BZT (Ba3ZnTa2O9) / r2SCAN / vibrational free energy (50 K) 55 meV/atom / vibrational free energy (100 K) 52 meV/atom / vibrational free energy (200 K) 40 meV/atom / vibrational free energy (298 K) 19 meV/atom / vibrational free energy (600 K) -84 meV/atom / vibrational free energy (1000 K) -277 meV/atom
NaSr3PdO6 in R-3c, rhombohedral / r2SCAN / vibrational free energy (50 K) 52 meV/atom / vibrational free energy (100 K) 51 meV/atom / vibrational free energy (200 K) 40 meV/atom / vibrational free energy (298 K) 20 meV/atom / vibrational free energy (600 K) -80 meV/atom / vibrational free energy (1000 K) -269 meV/atom
KScSeS in R3m, rhombohedral / r2SCAN / vibrational free energy (50 K) 31 meV/atom / vibrational free energy (100 K) 28 meV/atom / vibrational free energy (200 K) 10 meV/atom / vibrational free energy (298 K) -19 meV/atom / vibrational free energy (600 K) -150 meV/atom / vibrational free energy (1000 K) -383 meV/atom
Pd3P2S8 in P-3m1, trigonal / r²SCAN+rVV10 / vibrational free energy (50 K) 48 meV/atom / vibrational free energy (100 K) 45 meV/atom / vibrational free energy (200 K) 30 meV/atom / vibrational free energy (298 K) 6 meV/atom / vibrational free energy (600 K) -107 meV/atom / vibrational free energy (1000 K) -314 meV/atom
SnGe2O4 in P4_2/mbc, tetragonal / r2SCAN / vibrational free energy (50 K) 58 meV/atom / vibrational free energy (100 K) 56 meV/atom / vibrational free energy (200 K) 45 meV/atom / vibrational free energy (298 K) 26 meV/atom / vibrational free energy (600 K) -69 meV/atom / vibrational free energy (1000 K) -253 meV/atom
YVF5 in C2/c, monoclinic / r²SCAN+U / vibrational free energy (50 K) 49 meV/atom / vibrational free energy (100 K) 46 meV/atom / vibrational free energy (200 K) 33 meV/atom / vibrational free energy (298 K) 11 meV/atom / vibrational free energy (600 K) -96 meV/atom / vibrational free energy (1000 K) -295 meV/atom
CaPd2As2 in I4/mmm, tetragonal / r2SCAN / vibrational free energy (50 K) 23 meV/atom / vibrational free energy (100 K) 17 meV/atom / vibrational free energy (200 K) -8 meV/atom / vibrational free energy (298 K) -45 meV/atom / vibrational free energy (600 K) -202 meV/atom / vibrational free energy (1000 K) -469 meV/atom
Ba(AsF6)2 in P1, triclinic / r²SCAN+rVV10 / vibrational free energy (50 K) 61 meV/atom / vibrational free energy (100 K) 58 meV/atom / vibrational free energy (200 K) 45 meV/atom / vibrational free energy (298 K) 23 meV/atom / vibrational free energy (600 K) -78 meV/atom / vibrational free energy (1000 K) -269 meV/atom
NiPSe3 in C2/m, monoclinic / r²SCAN+rVV10 / vibrational free energy (50 K) 35 meV/atom / vibrational free energy (100 K) 32 meV/atom / vibrational free energy (200 K) 13 meV/atom / vibrational free energy (298 K) -16 meV/atom / vibrational free energy (600 K) -146 meV/atom / vibrational free energy (1000 K) -377 meV/atom
Ba2CuSi2O7 in P-42_1m, tetragonal / r2SCAN / vibrational free energy (50 K) 73 meV/atom / vibrational free energy (100 K) 71 meV/atom / vibrational free energy (200 K) 60 meV/atom / vibrational free energy (298 K) 41 meV/atom / vibrational free energy (600 K) -50 meV/atom / vibrational free energy (1000 K) -225 meV/atom
LaPtGe in I4_1md, tetragonal / r2SCAN / vibrational free energy (50 K) 20 meV/atom / vibrational free energy (100 K) 13 meV/atom / vibrational free energy (200 K) -16 meV/atom / vibrational free energy (298 K) -56 meV/atom / vibrational free energy (600 K) -222 meV/atom / vibrational free energy (1000 K) -503 meV/atom
Sr2Cu3O5 in Cmmm, orthorhombic / r2SCAN / vibrational free energy (50 K) 52 meV/atom / vibrational free energy (100 K) 50 meV/atom / vibrational free energy (200 K) 39 meV/atom / vibrational free energy (298 K) 18 meV/atom / vibrational free energy (600 K) -83 meV/atom / vibrational free energy (1000 K) -274 meV/atom
Sc2Se3 in R-3m, rhombohedral / r²SCAN+rVV10 / vibrational free energy (50 K) 31 meV/atom / vibrational free energy (100 K) 27 meV/atom / vibrational free energy (200 K) 8 meV/atom / vibrational free energy (298 K) -23 meV/atom / vibrational free energy (600 K) -157 meV/atom / vibrational free energy (1000 K) -396 meV/atom
LiSrFeF6 in P2_1/c, monoclinic / r²SCAN+U / vibrational free energy (50 K) 50 meV/atom / vibrational free energy (100 K) 48 meV/atom / vibrational free energy (200 K) 36 meV/atom / vibrational free energy (298 K) 15 meV/atom / vibrational free energy (600 K) -89 meV/atom / vibrational free energy (1000 K) -285 meV/atom
α-ThCl4 / r²SCAN+rVV10 / vibrational free energy (50 K) 30 meV/atom / vibrational free energy (100 K) 25 meV/atom / vibrational free energy (200 K) 5 meV/atom / vibrational free energy (298 K) -27 meV/atom / vibrational free energy (600 K) -165 meV/atom / vibrational free energy (1000 K) -409 meV/atom
ZrTeO5 in C2/c, monoclinic / r2SCAN / vibrational free energy (50 K) 74 meV/atom / vibrational free energy (100 K) 73 meV/atom / vibrational free energy (200 K) 65 meV/atom / vibrational free energy (298 K) 51 meV/atom / vibrational free energy (600 K) -29 meV/atom / vibrational free energy (1000 K) -188 meV/atom
Bi2O2(SeO4) in Ccce / r2SCAN / vibrational free energy (50 K) 60 meV/atom / vibrational free energy (100 K) 57 meV/atom / vibrational free energy (200 K) 43 meV/atom / vibrational free energy (298 K) 21 meV/atom / vibrational free energy (600 K) -83 meV/atom / vibrational free energy (1000 K) -277 meV/atom
Pr2ThS5 in Pnma, orthorhombic / r2SCAN / vibrational free energy (50 K) 33 meV/atom / vibrational free energy (100 K) 29 meV/atom / vibrational free energy (200 K) 11 meV/atom / vibrational free energy (298 K) -18 meV/atom / vibrational free energy (600 K) -148 meV/atom / vibrational free energy (1000 K) -381 meV/atom
Ba2Y(BO3)2Cl in P21/m / r2SCAN / vibrational free energy (50 K) 78 meV/atom / vibrational free energy (100 K) 75 meV/atom / vibrational free energy (200 K) 63 meV/atom / vibrational free energy (298 K) 43 meV/atom / vibrational free energy (600 K) -53 meV/atom / vibrational free energy (1000 K) -233 meV/atom
Ta3AlC2 in P63/mmc / r2SCAN / vibrational free energy (50 K) 63 meV/atom / vibrational free energy (100 K) 61 meV/atom / vibrational free energy (200 K) 50 meV/atom / vibrational free energy (298 K) 31 meV/atom / vibrational free energy (600 K) -64 meV/atom / vibrational free energy (1000 K) -244 meV/atom
KSi in P-43n, cubic / r2SCAN / vibrational free energy (50 K) 31 meV/atom / vibrational free energy (100 K) 26 meV/atom / vibrational free energy (200 K) 3 meV/atom / vibrational free energy (298 K) -29 meV/atom / vibrational free energy (600 K) -173 meV/atom / vibrational free energy (1000 K) -421 meV/atom
CaZn in Cmcm, orthorhombic / r2SCAN / vibrational free energy (50 K) 22 meV/atom / vibrational free energy (100 K) 16 meV/atom / vibrational free energy (200 K) -8 meV/atom / vibrational free energy (298 K) -44 meV/atom / vibrational free energy (600 K) -200 meV/atom / vibrational free energy (1000 K) -466 meV/atom
LaPd3S4 in Pm-3n, cubic / r2SCAN / vibrational free energy (50 K) 36 meV/atom / vibrational free energy (100 K) 32 meV/atom / vibrational free energy (200 K) 15 meV/atom / vibrational free energy (298 K) -13 meV/atom / vibrational free energy (600 K) -140 meV/atom / vibrational free energy (1000 K) -367 meV/atom
Zn2(SO3)(SO4) in P-1, triclinic / r2SCAN / vibrational free energy (50 K) 83 meV/atom / vibrational free energy (100 K) 81 meV/atom / vibrational free energy (200 K) 71 meV/atom / vibrational free energy (298 K) 55 meV/atom / vibrational free energy (600 K) -29 meV/atom / vibrational free energy (1000 K) -192 meV/atom